compound, space group, system, method, remark, surface energy [J/m2]
TiVCrMn(110), "P4mm, tetragonal", 10.2 Å thin film, SG4, doubtful: it includes the strain energy of another functional's geometry, 3.02
PdPbF6(11-20), "R-3m, rhombohedral", 3.7 Å thin film, GGA-PBEsol, -, 0.16